Crystal & Symmetry & System & experimental value & Functional & Remark & Result \\
\hline
gamma′-NbCo3(1 1 1) surface & - & 10.3 Å thin film & - & DFT-PBE & - & D(E) averaged from about 0.2 eV below to about 0.2 eV above E_F 1.404 states/eV per atom \\
CaBi2(1 1 0) surface & Cmcm & 9.1 Å thin film & - & PET-OMAD-S (machine-learned potential) & - & surface energy 0.5 J/m2 \\
theta-aluminum(III) oxide(0 0 1) surface & - & 21.9 Å thin film & Al2O3 (phase not stated): mean surface energy 0.905 J/m² (face) & rigid-ion Morse (force field) & - & surface energy 2.5 J/m2 \\
TaW2CN2 & Cm & - & - & DFT-PBE & - & D(E) averaged from about 0.4 eV below to about 0.4 eV above E_F 0.281 states/eV per atom \\
AlCu & R-3m & point defect Ir_{Al}, 1 of 16 replaced & - & MACE-MPA-0 (machine-learned potential) & - & substitution energy E_sub -1.2 eV \\
germanium & - & - & bulk modulus 74.9 GPa (298 K) & DFT-PBEsol & - & bulk modulus 68 GPa \\
TaW3Se4Te4 & P3m1 & Sb substituting for Te (site 2 of 4), 1 in 12 & - & r2SCAN+rVV10 & - & D(E) averaged from about 0.4 eV below to about 0.4 eV above E_F 0.377 states/eV per atom \\
SnBi2Te4 & - & point defect I_{Te} (6-fold site) in a sheet, doped with 25% iodine & - & WC & doubtful & vacuum work function 4.0 eV \\
BaSrTi2O6 & Cm & neutral Ti vacancy (site 1 of 2), 30-atom cell & - & DFT-PBEsol & - & net spin magnetisation per cell 4 μ_B; highest spin magnetic moment among all atomic sites 0.744 μ_B \\
NbMoAs4(1 0 0) surface & C2/m & 16.8 Å thin film & - & DFT-PBE & - & D(E) averaged from about 0.2 eV below to about 0.2 eV above E_F 0.480 states/eV per atom \\
alpha-cristobalite silicon(IV) oxide(1 0 0) surface & - & 5.1 Å thin film & bulk SiO2 (quartz, P3121): band gap 9.0 eV (approximate) & HSE06@PBE & - & calculated energy band gap 7.5 eV \\
Sn3Ge2Si11 & Cm & neutral Sn-on-Si antisite (site 11 of 11), 48-atom cell, from the pure elements & - & PET-OMat-S (machine-learned potential) & - & defect formation enthalpy ΔH_f 0.0 eV \\